Relaxed structures from a DFT study of the reaction N-H* + Hf(NEtMe)4 → N-Hf(NEtMe)3* + HNEtMe (first ligand exchange) on TiN(111), with a full layer of NH in the places of the next N

They can include metastable forms and reference structures, such as a clean host or a free molecule. Learned potentials proposed many of the starting structures, and made any amorphous part.

A slab (C9H35HfN51O12Ti48), relaxed in r2SCAN+rVV10 with the first 48 atoms held:
156
Lattice="10.3475 0 0 -5.1737 8.9612 0 0 0 30" pbc="T T F"
O 1.725 0 6
O 6.898 0 6
O -0.862 1.494 6
O 4.311 1.494 6
O 1.725 2.987 6
O 6.898 2.987 6
O -0.862 4.481 6
O 4.311 4.481 6
O -3.449 5.974 6
O 1.725 5.974 6
O -0.862 7.468 6
O 4.312 7.468 6
Ti 3.449 0 6.95
Ti 8.623 0 6.95
Ti 0.862 1.494 6.95
Ti 6.036 1.494 6.95
Ti -1.725 2.987 6.95
Ti 3.449 2.987 6.95
Ti 0.862 4.481 6.95
Ti 6.036 4.481 6.95
Ti -1.725 5.974 6.95
Ti 3.449 5.974 6.95
Ti -4.311 7.468 6.95
Ti 0.862 7.468 6.95
N 0 0 8.169
N 5.174 0 8.169
N 2.587 1.494 8.169
N 7.761 1.494 8.169
N 0 2.987 8.169
N 5.174 2.987 8.169
N -2.587 4.481 8.169
N 2.587 4.481 8.169
N 0 5.974 8.169
N 5.174 5.974 8.169
N -2.587 7.468 8.169
N 2.587 7.468 8.169
Ti 1.725 0 9.389
Ti 6.898 0 9.389
Ti -0.862 1.494 9.389
Ti 4.311 1.494 9.389
Ti 1.725 2.987 9.389
Ti 6.898 2.987 9.389
Ti -0.862 4.481 9.389
Ti 4.311 4.481 9.389
Ti -3.449 5.974 9.389
Ti 1.725 5.974 9.389
Ti -0.862 7.468 9.389
Ti 4.312 7.468 9.389
N 3.451 0 10.609
N 8.626 0.001 10.612
N 0.866 1.495 10.607
N 6.039 1.491 10.608
N -1.723 2.985 10.611
N 3.45 2.992 10.614
N 0.863 4.482 10.612
N 6.033 4.482 10.614
N -1.727 5.97 10.608
N 3.447 5.976 10.613
N 0.861 7.465 10.612
N 6.033 7.468 10.612
Ti 0.014 0.01 11.833
Ti 5.177 0.008 11.83
Ti 2.587 1.492 11.829
Ti 7.751 1.495 11.838
Ti 0.009 2.987 11.828
Ti 5.182 2.977 11.829
Ti 2.591 4.488 11.837
Ti 7.761 4.477 11.838
Ti -0.015 5.965 11.834
Ti 5.162 5.974 11.833
Ti -2.586 7.465 11.819
Ti 2.586 7.475 11.841
N 1.735 -0.001 13.049
N 4.319 1.499 13.046
N 9.484 1.483 13.043
N -3.445 5.974 13.045
N -0.856 7.465 13.038
N 6.893 0.009 13.057
N 1.719 2.988 13.053
N 6.891 2.984 13.054
N -0.864 4.471 13.057
N 4.302 4.496 13.056
N 1.727 5.972 13.056
N 4.311 7.461 13.051
Ti -1.716 2.988 14.243
Ti -1.728 8.957 14.238
Ti 0.866 1.487 14.295
Ti 6.038 1.503 14.293
Ti 3.441 2.988 14.269
Ti 0.843 4.487 14.31
Ti 6.034 4.468 14.283
Ti -1.717 5.975 14.3
Ti -4.304 7.473 14.278
Ti 0.878 7.459 14.269
Ti 3.461 8.934 14.275
Ti 3.415 6.029 14.384
N 0.019 0.002 15.34
N 5.158 2.986 15.333
N 7.757 4.47 15.345
N -0.016 5.971 15.341
N 5.187 5.967 15.339
N -2.575 7.469 15.348
N 2.606 1.488 15.352
N -0.01 2.969 15.36
N 2.58 4.477 15.367
N 2.571 7.495 15.361
N 0.057 8.953 15.44
N 7.748 1.417 15.471
H 4.643 0.087 16.269
H 8.096 1.941 16.276
H 5.066 2.923 16.338
H 5.28 5.953 16.347
H 0.138 6.256 16.323
H 4.985 8.931 16.338
H 2.548 1.481 16.366
H 0.016 2.941 16.375
H 2.568 4.444 16.383
H -2.502 4.56 16.352
H -2.605 7.498 16.362
Hf 1.866 8.727 17.048
H 6.75 3.118 17.187
H 0.173 4.574 17.625
H 3.995 6.564 17.574
H 5.487 7.451 17.948
N 0.646 7.263 17.988
H -1.443 6.809 18.083
H -1.032 8.534 18.118
N 3.676 8.558 18.093
C 6.523 2.825 18.212
H 4.372 3.214 18.164
C 4.422 7.326 18.228
H 0.154 0.898 18.264
N 6.443 1.384 18.282
H 2.212 5.931 18.298
C -0.702 7.542 18.444
H 5.373 4.648 18.464
H 8.926 1.6 18.641
C 5.271 3.58 18.674
C 0.404 4.841 18.66
C 1.221 6.135 18.711
C 9.53 0.696 18.763
H 7.366 3.19 18.836
H 0.97 4.022 19.112
H -0.537 4.93 19.205
H 4.408 6.927 19.251
H -0.768 7.541 19.545
C 6.257 0.981 19.673
H 5.104 3.471 19.746
H 1.38 6.401 19.774
H 1.279 8.877 19.805
H 5.241 1.177 20.042
C 9.811 0.481 20.25
H 6.951 1.527 20.332
H -4.959 8.668 20.414
H -0.16 1.405 20.697
H 8.9 0.19 20.776

A slab (C9H35HfN51O12Ti48), relaxed in r2SCAN+rVV10 with the first 48 atoms held:
156
Lattice="10.3475 0 0 -5.1737 8.9612 0 0 0 30" pbc="T T F"
O 1.725 0 6
O 6.898 0 6
O -0.862 1.494 6
O 4.312 1.494 6
O 1.725 2.987 6
O 6.898 2.987 6
O -0.862 4.481 6
O 4.312 4.481 6
O -3.449 5.974 6
O 1.725 5.974 6
O -0.862 7.468 6
O 4.312 7.468 6
Ti 3.449 0 6.95
Ti 8.623 0 6.95
Ti 0.862 1.494 6.95
Ti 6.036 1.494 6.95
Ti -1.725 2.987 6.95
Ti 3.449 2.987 6.95
Ti 0.862 4.481 6.95
Ti 6.036 4.481 6.95
Ti -1.725 5.974 6.95
Ti 3.449 5.974 6.95
Ti -4.312 7.468 6.95
Ti 0.862 7.468 6.95
N 0 0 8.17
N 5.174 0 8.17
N 2.587 1.494 8.17
N 7.761 1.494 8.17
N 0 2.987 8.17
N 5.174 2.987 8.17
N -2.587 4.481 8.17
N 2.587 4.481 8.17
N 0 5.974 8.17
N 5.174 5.974 8.17
N -2.587 7.468 8.17
N 2.587 7.468 8.17
Ti 1.725 0 9.389
Ti 6.898 0 9.389
Ti -0.862 1.494 9.389
Ti 4.312 1.494 9.389
Ti 1.725 2.987 9.389
Ti 6.898 2.987 9.389
Ti -0.862 4.481 9.389
Ti 4.312 4.481 9.389
Ti -3.449 5.974 9.389
Ti 1.725 5.974 9.389
Ti -0.862 7.468 9.389
Ti 4.312 7.468 9.389
N 8.622 0.003 10.613
N 0.861 1.492 10.611
N 6.038 1.493 10.612
N -1.726 2.991 10.607
N 3.449 2.984 10.608
N 0.864 4.483 10.611
N 6.034 4.481 10.612
N -1.722 5.977 10.613
N 3.449 5.972 10.611
N 0.866 7.469 10.613
N 6.032 7.467 10.608
N -1.72 8.959 10.613
Ti 2.587 1.494 11.831
Ti 7.762 1.511 11.835
Ti -0.002 2.989 11.82
Ti 5.168 2.981 11.829
Ti -2.589 4.484 11.835
Ti 2.59 4.463 11.833
Ti 0.005 5.985 11.833
Ti 5.18 5.983 11.838
Ti -2.6 7.468 11.828
Ti 2.593 7.467 11.841
Ti -5.168 8.956 11.833
Ti 0.005 8.956 11.835
N 9.48 1.488 13.041
N -0.864 4.477 13.044
N 4.303 4.485 13.045
N 1.718 5.978 13.05
N -3.449 8.951 13.049
N 4.315 1.499 13.054
N 1.722 2.978 13.051
N 6.893 2.994 13.054
N -3.45 5.984 13.052
N -0.844 7.469 13.052
N 4.323 7.469 13.059
N 1.723 8.958 13.055
Ti 0.86 1.5 14.241
Ti 6.033 4.475 14.239
Ti 3.454 0.007 14.268
Ti 6.052 1.504 14.3
Ti 3.444 2.991 14.311
Ti 8.619 2.981 14.299
Ti 0.864 4.474 14.278
Ti -1.734 5.982 14.275
Ti 3.42 5.98 14.269
Ti -4.304 7.464 14.302
Ti 3.433 8.953 14.273
Ti 0.925 7.47 14.381
N 7.761 1.51 15.344
N -0.003 2.976 15.347
N 2.577 4.467 15.338
N 7.752 4.492 15.338
N -0.014 5.966 15.335
N -2.579 7.48 15.334
N 5.173 0.006 15.364
N 2.573 1.48 15.354
N 5.169 3.004 15.362
N 2.615 7.465 15.365
N 5.135 8.915 15.446
N 5.11 6.024 15.472
H 0.316 0.419 16.284
H 7.93 1.252 16.329
H 7.774 4.422 16.35
H 2.662 4.684 16.335
H 5.369 5.447 16.275
H -0.081 5.894 16.342
H -2.564 7.585 16.34
H 5.164 0.046 16.379
H 2.592 1.512 16.369
H 0.061 3.003 16.36
H 5.238 2.953 16.374
Hf 4.02 7.447 17.056
H -3.288 6.043 17.177
H -1.715 2.988 17.5
H 1.076 6.735 17.579
H 3.499 3.229 17.677
H 1.037 5.005 17.904
N 8.546 0.281 18.005
H 0.067 1.211 18.094
N 2.947 5.952 18.086
C 1.505 5.956 18.209
C -3.429 6.354 18.212
H -2.035 8.038 18.2
H 1.417 8.511 18.246
N 5.701 7.127 18.302
H 6.709 1.295 18.4
C -1.41 2.727 18.515
H -1.278 6.453 18.464
C 7.231 0.349 18.616
C 9.434 1.28 18.585
H 2.097 3.31 18.749
C 3.17 3.505 18.683
C -2.157 7.064 18.688
H -0.617 3.413 18.828
H 6.825 5.424 18.811
C 3.524 4.963 18.992
H 4.609 5.065 18.964
H 8.087 2.894 19.178
H 1.188 6.148 19.249
H 3.665 2.842 19.398
H 9.625 1.053 19.648
H 7.276 0.252 19.715
C 5.445 7.462 19.7
H -2.17 7.24 19.765
H 4.413 7.791 19.843
H 3.21 5.178 20.028
H -4.245 8.257 20.075
H 5.599 6.584 20.348

A slab (C12H44HfN52O12Ti48), relaxed in r2SCAN+rVV10 with the first 48 atoms held:
169
Lattice="10.3475 0 0 -5.1737 8.9612 0 0 0 30" pbc="T T F"
O 1.725 0 6
O 6.898 0 6
O -0.862 1.494 6
O 4.311 1.494 6
O 1.725 2.987 6
O 6.898 2.987 6
O -0.862 4.481 6
O 4.311 4.481 6
O -3.449 5.974 6
O 1.725 5.974 6
O -0.862 7.468 6
O 4.312 7.468 6
Ti 3.449 0 6.95
Ti 8.623 0 6.95
Ti 0.862 1.494 6.95
Ti 6.036 1.494 6.95
Ti -1.725 2.987 6.95
Ti 3.449 2.987 6.95
Ti 0.862 4.481 6.95
Ti 6.036 4.481 6.95
Ti -1.725 5.974 6.95
Ti 3.449 5.974 6.95
Ti -4.311 7.468 6.95
Ti 0.862 7.468 6.95
N 0 0 8.169
N 5.174 0 8.169
N 2.587 1.494 8.169
N 7.761 1.494 8.169
N 0 2.987 8.169
N 5.174 2.987 8.169
N -2.587 4.481 8.169
N 2.587 4.481 8.169
N 0 5.974 8.169
N 5.174 5.974 8.169
N -2.587 7.468 8.169
N 2.587 7.468 8.169
Ti 1.725 0 9.389
Ti 6.898 0 9.389
Ti -0.862 1.494 9.389
Ti 4.311 1.494 9.389
Ti 1.725 2.987 9.389
Ti 6.898 2.987 9.389
Ti -0.862 4.481 9.389
Ti 4.311 4.481 9.389
Ti -3.449 5.974 9.389
Ti 1.725 5.974 9.389
Ti -0.862 7.468 9.389
Ti 4.312 7.468 9.389
N 3.449 0 10.611
N 8.623 0 10.61
N 0.863 1.493 10.611
N 6.035 1.494 10.612
N -1.725 2.987 10.61
N 3.449 2.988 10.611
N 0.863 4.481 10.61
N 6.035 4.48 10.611
N -1.725 5.974 10.61
N 3.45 5.975 10.611
N -4.311 7.467 10.611
N 0.863 7.468 10.61
Ti 2.589 1.495 11.836
Ti 7.76 1.494 11.834
Ti 0.001 2.988 11.832
Ti 5.174 2.989 11.837
Ti -2.588 4.481 11.833
Ti 2.589 4.48 11.835
Ti -0.002 5.977 11.831
Ti 5.173 5.974 11.836
Ti -2.585 7.468 11.834
Ti 2.588 7.47 11.833
Ti 0 8.96 11.834
Ti 5.173 8.959 11.834
N 1.726 -0.001 13.049
N 9.484 1.491 13.049
N -0.863 4.481 13.048
N 1.725 5.976 13.047
N 4.31 1.496 13.054
N 1.728 2.988 13.052
N 6.897 2.988 13.051
N 4.311 4.48 13.057
N -3.448 5.972 13.051
N -0.863 7.467 13.053
N 4.31 7.468 13.053
N 1.725 8.96 13.052
Ti 0.864 1.495 14.278
Ti 6.034 1.493 14.279
Ti 3.448 2.994 14.304
Ti 8.62 2.986 14.278
Ti 0.863 4.48 14.276
Ti 6.037 4.48 14.289
Ti -1.722 5.972 14.288
Ti 3.455 5.98 14.283
Ti -4.308 7.468 14.278
Ti 0.863 7.467 14.284
Ti -1.725 8.959 14.285
Ti 3.451 8.96 14.295
N 0 2.986 15.337
N 0.007 0.002 15.351
N 5.174 0 15.355
N 2.586 1.491 15.358
N 7.763 1.494 15.351
N 5.177 2.985 15.364
N -2.584 4.478 15.362
N 2.583 4.489 15.357
N 0.005 5.969 15.355
N 5.177 5.977 15.357
N -2.588 7.467 15.356
N 2.584 7.465 15.361
H -0.033 2.979 16.347
H 5.163 0.005 16.369
H 2.582 1.481 16.373
H 7.724 1.506 16.363
H 5.193 2.963 16.379
H 7.76 4.47 16.377
H 2.525 4.606 16.363
H 0.027 5.95 16.368
H 5.193 5.979 16.372
H -2.609 7.446 16.369
H 2.546 7.457 16.376
H -5.121 8.959 16.364
H 1.836 3.127 17.576
H 3.656 8.93 17.732
H 4.03 4.436 17.922
H -1.911 8.942 17.928
H -0.008 7.436 18.007
H 6.173 0.907 18.073
H -0.37 4.231 18.07
H -1.481 6.481 18.117
H 4.232 7.346 18.218
H 7.654 1.823 18.393
H -0.39 2.489 18.407
C 1.554 3.387 18.608
C 3.819 8.282 18.604
C 0.041 3.447 18.712
C -0.854 7.205 18.671
C 6.787 1.352 18.86
C -1.662 8.485 18.891
C 3.649 4.514 18.953
N 2.199 4.621 19.01
H 1.928 2.559 19.238
H 4.591 8.76 19.231
H 6.21 2.147 19.34
N 2.6 8.04 19.345
H 4.128 5.397 19.404
H -2.598 8.287 19.416
H 4.083 0.249 19.475
H 4.015 3.637 19.511
H -0.286 3.651 19.733
C 7.204 0.304 19.892
N -0.333 6.586 19.88
Hf 1.682 6.321 20.005
H -2.068 5.446 20.274
H 6.317 0.038 20.485
H 7.915 0.775 20.595
C -1.367 6.13 20.782
H -1.962 6.951 21.202
H 2.583 3.359 21.345
H 0.856 3.569 21.646
H -0.921 5.591 21.622
N 2.087 6.032 21.992
C 1.84 3.554 22.12
H 2.378 8.119 22.187
H 1.858 2.723 22.827
C 2.126 4.856 22.841
C 2.39 7.21 22.791
H 3.112 4.787 23.331
H 3.386 7.14 23.251
H 1.663 7.342 23.606
H 1.399 4.98 23.663

A slab (C12H44HfN52O12Ti48), relaxed in r2SCAN+rVV10 with the first 48 atoms held:
169
Lattice="10.3475 0 0 -5.1737 8.9612 0 0 0 30" pbc="T T F"
O 1.725 0 6
O 6.898 0 6
O -0.862 1.494 6
O 4.311 1.494 6
O 1.725 2.987 6
O 6.898 2.987 6
O -0.862 4.481 6
O 4.311 4.481 6
O -3.449 5.974 6
O 1.725 5.974 6
O -0.862 7.468 6
O 4.312 7.468 6
Ti 3.449 0 6.95
Ti 8.623 0 6.95
Ti 0.862 1.494 6.95
Ti 6.036 1.494 6.95
Ti -1.725 2.987 6.95
Ti 3.449 2.987 6.95
Ti 0.862 4.481 6.95
Ti 6.036 4.481 6.95
Ti -1.725 5.974 6.95
Ti 3.449 5.974 6.95
Ti -4.311 7.468 6.95
Ti 0.862 7.468 6.95
N 0 0 8.169
N 5.174 0 8.169
N 2.587 1.494 8.169
N 7.761 1.494 8.169
N 0 2.987 8.169
N 5.174 2.987 8.169
N -2.587 4.481 8.169
N 2.587 4.481 8.169
N 0 5.974 8.169
N 5.174 5.974 8.169
N -2.587 7.468 8.169
N 2.587 7.468 8.169
Ti 1.725 0 9.389
Ti 6.898 0 9.389
Ti -0.862 1.494 9.389
Ti 4.311 1.494 9.389
Ti 1.725 2.987 9.389
Ti 6.898 2.987 9.389
Ti -0.862 4.481 9.389
Ti 4.311 4.481 9.389
Ti -3.449 5.974 9.389
Ti 1.725 5.974 9.389
Ti -0.862 7.468 9.389
Ti 4.312 7.468 9.389
N 3.45 -0.001 10.61
N 8.623 0 10.612
N 0.862 1.493 10.61
N 6.037 1.493 10.61
N -1.725 2.987 10.611
N 3.45 2.988 10.609
N 0.863 4.482 10.609
N 6.036 4.481 10.611
N -1.725 5.975 10.611
N 3.45 5.975 10.612
N -4.312 7.468 10.612
N 0.863 7.468 10.611
Ti 5.174 0 11.834
Ti 2.588 1.495 11.829
Ti 7.759 1.493 11.836
Ti 0.002 2.99 11.831
Ti 5.176 2.987 11.831
Ti 2.586 4.478 11.832
Ti 7.758 4.482 11.835
Ti 0 5.974 11.834
Ti 5.177 5.976 11.839
Ti -2.587 7.469 11.835
Ti 2.588 7.469 11.841
Ti -5.174 8.96 11.837
N 4.313 1.493 13.046
N 9.483 1.491 13.048
N 1.724 2.988 13.048
N -0.86 4.482 13.049
N 4.314 4.48 13.047
N -0.861 7.467 13.05
N 6.899 0 13.057
N 6.895 2.988 13.052
N 1.724 5.972 13.052
N 6.897 5.975 13.058
N 4.314 7.47 13.059
N -3.451 8.959 13.05
Ti 3.446 0.002 14.273
Ti 0.868 1.499 14.272
Ti 6.038 1.493 14.287
Ti -1.721 2.99 14.27
Ti 3.45 2.986 14.271
Ti 0.867 4.485 14.292
Ti 6.037 4.477 14.296
Ti -1.727 5.977 14.281
Ti 3.45 5.975 14.278
Ti 0.86 7.471 14.289
Ti 6.032 7.463 14.305
Ti 3.448 8.958 14.304
N -0.003 2.987 15.344
N 0.001 0.009 15.357
N 5.168 0.001 15.357
N 2.587 1.493 15.354
N 7.765 1.501 15.354
N 5.168 2.984 15.355
N -2.582 4.478 15.355
N 2.594 4.483 15.353
N -0.002 5.974 15.359
N 5.171 5.969 15.365
N -2.583 7.472 15.359
N 2.584 7.464 15.355
H 5.122 0.01 16.371
H 0.054 0.098 16.365
H 2.617 1.485 16.369
H 7.771 1.541 16.367
H -0.029 2.963 16.355
H 5.123 2.973 16.368
H 2.661 4.443 16.364
H -2.53 4.485 16.369
H 5.119 5.905 16.379
H -0.02 5.972 16.374
H 2.549 7.371 16.367
H -2.554 7.505 16.372
H 6.818 0.137 17.703
H 1.536 2.864 17.758
H 6.366 3.928 17.802
H 1.063 4.546 17.754
H -3.422 6.228 17.82
H 3.361 8.888 17.924
H 5.147 7.966 17.965
H 0.177 7.213 18.101
H -0.867 3.211 18.374
C 1.242 3.695 18.423
C 2.402 8.785 18.438
H 4.974 3.339 18.723
C 5.781 4.074 18.723
C 6.351 6.383 18.748
H -3.7 8.535 18.7
N 5.261 5.428 18.809
N 2.184 7.388 18.785
C 5.838 7.808 18.797
C 0.77 7.127 19.026
C -0.069 3.323 19.115
H 7.71 1.797 19.317
N 2.345 4.02 19.309
Hf 3.334 5.806 19.419
H 0.615 6.115 19.42
C 7.547 0.766 19.639
H 3.003 2.023 19.557
H 6.448 3.844 19.57
H -3.29 6.206 19.579
H 0.01 2.379 19.656
H 5.313 8.012 19.738
H -0.376 4.095 19.826
H 0.334 7.815 19.763
H 6.589 0.731 20.161
C 2.74 2.912 20.156
H 8.33 0.499 20.353
H 3.618 3.178 20.752
H 1.955 2.612 20.863
N 3.627 6.117 21.41
H 5.571 5.345 21.497
H 1.872 7.221 21.601
C 4.773 5.664 22.172
C 2.579 6.686 22.245
H 1.356 4.911 22.412
H 4.546 4.817 22.835
H 5.173 6.471 22.805
H 3.013 7.446 22.916
C 1.812 5.655 23.07
H 1.021 6.134 23.652
H 2.466 5.132 23.769

A slab (C12H44HfN52O12Ti48), relaxed in r2SCAN+rVV10 with the first 48 atoms held:
169
Lattice="10.3475 0 0 -5.1737 8.9612 0 0 0 30" pbc="T T F"
O 1.725 0 6
O 6.898 0 6
O -0.862 1.494 6
O 4.311 1.494 6
O 1.725 2.987 6
O 6.898 2.987 6
O -0.862 4.481 6
O 4.311 4.481 6
O -3.449 5.974 6
O 1.725 5.974 6
O -0.862 7.468 6
O 4.312 7.468 6
Ti 3.449 0 6.95
Ti 8.623 0 6.95
Ti 0.862 1.494 6.95
Ti 6.036 1.494 6.95
Ti -1.725 2.987 6.95
Ti 3.449 2.987 6.95
Ti 0.862 4.481 6.95
Ti 6.036 4.481 6.95
Ti -1.725 5.974 6.95
Ti 3.449 5.974 6.95
Ti -4.311 7.468 6.95
Ti 0.862 7.468 6.95
N 0 0 8.169
N 5.174 0 8.169
N 2.587 1.494 8.169
N 7.761 1.494 8.169
N 0 2.987 8.169
N 5.174 2.987 8.169
N -2.587 4.481 8.169
N 2.587 4.481 8.169
N 0 5.974 8.169
N 5.174 5.974 8.169
N -2.587 7.468 8.169
N 2.587 7.468 8.169
Ti 1.725 0 9.389
Ti 6.898 0 9.389
Ti -0.862 1.494 9.389
Ti 4.311 1.494 9.389
Ti 1.725 2.987 9.389
Ti 6.898 2.987 9.389
Ti -0.862 4.481 9.389
Ti 4.311 4.481 9.389
Ti -3.449 5.974 9.389
Ti 1.725 5.974 9.389
Ti -0.862 7.468 9.389
Ti 4.312 7.468 9.389
N 3.45 0 10.61
N 8.622 0 10.61
N 0.862 1.495 10.61
N 6.036 1.494 10.611
N -1.724 2.988 10.611
N 3.45 2.988 10.611
N 0.863 4.482 10.612
N 6.036 4.481 10.61
N -1.723 5.974 10.611
N 3.449 5.974 10.612
N -4.312 7.468 10.61
N 0.863 7.467 10.612
Ti -0.001 0.002 11.829
Ti 5.175 0.002 11.835
Ti 2.589 1.494 11.832
Ti 7.761 1.492 11.834
Ti 0 2.989 11.835
Ti 5.175 2.988 11.834
Ti -2.588 4.482 11.834
Ti 2.586 4.482 11.839
Ti 0.001 5.973 11.84
Ti 5.177 5.974 11.832
Ti -2.588 7.466 11.83
Ti 2.587 7.468 11.837
N 1.724 -0.001 13.044
N 9.484 1.491 13.049
N 6.897 2.988 13.049
N -0.861 7.466 13.05
N 4.312 7.469 13.048
N 6.899 0 13.056
N 4.312 1.495 13.051
N 1.724 2.989 13.054
N -0.86 4.481 13.054
N 4.313 4.48 13.051
N -3.449 5.974 13.053
N 1.723 5.972 13.058
Ti 8.624 0.005 14.292
Ti 0.863 1.496 14.276
Ti 6.036 1.494 14.286
Ti -1.725 2.992 14.273
Ti 3.451 2.983 14.287
Ti 0.868 4.481 14.308
Ti 6.033 4.485 14.288
Ti -1.729 5.975 14.285
Ti 3.448 5.971 14.28
Ti -4.312 7.47 14.278
Ti 0.87 7.469 14.292
Ti -1.72 8.958 14.273
N 0.005 0.001 15.35
N 2.587 1.487 15.344
N -2.586 7.474 15.348
N 5.171 0 15.357
N 7.762 1.498 15.358
N -0.003 2.984 15.354
N 5.176 2.989 15.358
N 2.59 4.479 15.364
N 7.76 4.478 15.356
N -0.004 5.977 15.361
N 5.171 5.979 15.359
N 2.595 7.468 15.354
H 0.006 0.013 16.363
H 2.57 1.428 16.356
H 7.738 1.532 16.372
H -0.042 2.961 16.367
H 5.185 3.01 16.371
H 2.673 4.433 16.378
H 7.754 4.426 16.369
H -0.058 6.015 16.373
H 5.147 6.032 16.372
H 2.658 7.416 16.365
H -2.598 7.502 16.361
H -0.016 8.957 16.372
H 3.963 1.972 17.749
H 1.574 2.446 17.779
H -2.277 5.939 17.809
H 0.731 4.752 17.852
H 1.719 8.463 17.92
H 8.86 0.498 18.03
H 5.853 4.933 18.052
H 1.019 6.863 18.102
H 5.084 8.425 18.35
H -3.358 7.159 18.509
C 1.54 7.654 18.643
C 4 2.47 18.729
C 1.682 3.022 18.712
H -0.377 3.694 18.729
C 0.631 4.117 18.736
C -2.872 6.196 18.689
C 9.504 0.103 18.819
N 3.03 3.549 18.823
H 5.019 2.836 18.877
C 6.438 5.109 18.969
H 6.976 4.162 19.166
N 2.764 7.16 19.24
H -0.335 0.945 19.295
H 0.853 8.052 19.408
H 3.816 1.694 19.491
H 1.496 2.307 19.534
H -2.185 6.314 19.529
H 0.712 4.736 19.639
Hf 3.502 5.317 19.769
C 3.537 8.25 19.834
N 5.526 5.403 20.063
H 2.86 8.912 20.398
H 4.24 7.84 20.573
C 6.205 5.645 21.319
H -3.556 6.575 21.316
H 2.945 3.021 21.468
H 6.899 4.825 21.566
N 2.742 5.087 21.637
H 2.106 7.061 21.923
H 5.476 5.719 22.127
C 2.655 3.758 22.226
H 1.605 3.539 22.486
C 2.143 6.114 22.465
H 1.112 5.847 22.745
H 4.578 3.722 23.223
H 2.697 6.287 23.397
C 3.526 3.554 23.463
H 3.419 2.534 23.839
H 3.247 4.234 24.269

A slab (C12H44HfN52O12Ti48), relaxed in r2SCAN+rVV10 with the first 48 atoms held:
169
Lattice="10.3475 0 0 -5.1737 8.9612 0 0 0 30" pbc="T T F"
O 1.725 0 6
O 6.898 0 6
O -0.862 1.494 6
O 4.312 1.494 6
O 1.725 2.987 6
O 6.898 2.987 6
O -0.862 4.481 6
O 4.312 4.481 6
O -3.449 5.974 6
O 1.725 5.974 6
O -0.862 7.468 6
O 4.312 7.468 6
Ti 3.449 0 6.95
Ti 8.623 0 6.95
Ti 0.862 1.494 6.95
Ti 6.036 1.494 6.95
Ti -1.725 2.987 6.95
Ti 3.449 2.987 6.95
Ti 0.862 4.481 6.95
Ti 6.036 4.481 6.95
Ti -1.725 5.974 6.95
Ti 3.449 5.974 6.95
Ti -4.312 7.468 6.95
Ti 0.862 7.468 6.95
N 0 0 8.17
N 5.174 0 8.17
N 2.587 1.494 8.17
N 7.761 1.494 8.17
N 0 2.987 8.17
N 5.174 2.987 8.17
N -2.587 4.481 8.17
N 2.587 4.481 8.17
N 0 5.974 8.17
N 5.174 5.974 8.17
N -2.587 7.468 8.17
N 2.587 7.468 8.17
Ti 1.725 0 9.389
Ti 6.898 0 9.389
Ti -0.862 1.494 9.389
Ti 4.312 1.494 9.389
Ti 1.725 2.987 9.389
Ti 6.898 2.987 9.389
Ti -0.862 4.481 9.389
Ti 4.312 4.481 9.389
Ti -3.449 5.974 9.389
Ti 1.725 5.974 9.389
Ti -0.862 7.468 9.389
Ti 4.312 7.468 9.389
N 3.449 0 10.611
N 8.624 0 10.612
N 0.862 1.494 10.609
N 6.037 1.493 10.611
N -1.725 2.988 10.611
N 3.45 2.988 10.609
N 0.862 4.482 10.612
N 6.036 4.482 10.61
N -1.724 5.974 10.611
N 3.45 5.976 10.613
N -4.311 7.468 10.612
N 0.863 7.467 10.611
Ti 0 0 11.838
Ti 5.173 -0.001 11.832
Ti 2.586 1.495 11.829
Ti 7.761 1.496 11.834
Ti 0 2.987 11.833
Ti 5.176 2.988 11.83
Ti -2.587 4.481 11.835
Ti 2.587 4.481 11.833
Ti 0 5.976 11.837
Ti 5.174 5.976 11.839
Ti -2.584 7.467 11.836
Ti 2.589 7.468 11.839
N 6.899 0.001 13.05
N 4.311 1.492 13.046
N 1.724 2.987 13.045
N 4.31 4.484 13.05
N 9.483 1.494 13.053
N 6.9 2.986 13.051
N -0.864 4.48 13.053
N -3.447 5.975 13.053
N 1.727 5.975 13.053
N -0.863 7.468 13.055
N 4.31 7.466 13.061
N -3.447 8.96 13.05
Ti 3.449 0.001 14.29
Ti 8.626 0.003 14.292
Ti 0.87 1.5 14.273
Ti 6.041 1.494 14.279
Ti -1.72 2.983 14.294
Ti 3.451 2.988 14.27
Ti 0.863 4.482 14.276
Ti 6.039 4.477 14.273
Ti -1.726 5.974 14.293
Ti 3.446 5.979 14.309
Ti 0.857 7.468 14.28
Ti 6.034 7.468 14.289
N 0.009 0.008 15.343
N 5.173 2.988 15.336
N 5.177 0.005 15.353
N 2.59 1.497 15.357
N 7.76 1.493 15.368
N 0.006 2.988 15.358
N 2.587 4.475 15.355
N 7.759 4.48 15.359
N 0.003 5.973 15.354
N 5.178 5.969 15.36
N -2.589 7.468 15.361
N 2.579 7.473 15.363
H 5.13 2.984 16.346
H 5.192 0.026 16.367
H 0.042 0.065 16.353
H 2.584 1.512 16.372
H 7.713 1.459 16.384
H 0.02 2.991 16.373
H 2.566 4.418 16.368
H 7.745 4.453 16.373
H 0.042 5.931 16.366
H 5.23 5.906 16.372
H -2.596 7.473 16.376
H 2.495 7.53 16.374
H 4.293 7.456 17.388
H 6.464 3.275 17.791
H -1.585 5.792 17.828
H 2.725 5.782 17.924
H 0.145 7.539 17.912
H 4.578 1.595 17.991
H 9.448 0.031 18.224
H -1.449 8.232 18.178
H 8.838 2.591 18.333
H 4.057 3.246 18.355
C 4.247 7.908 18.388
C -0.681 7.583 18.637
H -3.956 7.796 18.64
C 4.696 2.425 18.693
C 6.143 2.876 18.769
C -1.261 6.179 18.799
C 2.705 6.145 18.964
N 2.98 7.569 19.019
N 7.041 1.822 19.184
H -0.519 5.493 19.214
C 5.487 7.495 19.177
C 8.403 2.314 19.307
H 5.535 6.411 19.314
H 1.715 5.928 19.375
H 6.223 3.725 19.473
H 3.427 5.544 19.537
H -2.13 6.177 19.459
H 4.337 2.093 19.67
H 9.063 1.558 19.756
N -0.189 8.191 19.864
Hf 1.718 8.895 19.946
H 8.454 3.2 19.959
H 5.501 7.964 20.164
H -2.075 8.943 20.452
C -1.22 8.382 20.863
H -1.615 7.435 21.256
H 3.472 6.764 21.594
H -0.821 8.944 21.71
H 6.772 2.237 21.814
N 7.284 0.196 21.94
H 1.762 6.449 21.926
C 2.702 6.794 22.367
C 7.109 1.503 22.55
C 2.551 8.194 22.93
H 8.045 1.876 22.992
H 2.978 6.09 23.154
H 6.363 1.472 23.359
H 3.509 8.517 23.374
H 1.829 8.174 23.764
